DFT results

- a-InGaZnO4 obtained at a quenching rate of 270 K ps⁻¹, hydroxyl's H at interstitial H (charge +1): r²SCAN (remark: such values missed their lab check, which had only other elements; a learned potential made the glass; some sites include a lasting rearrangement of the glass) size of the quadrupole coupling C_Q of ²H (mean over the 6 sites where its O is bonded to 1 In and 2 Zn) 0.248 MHz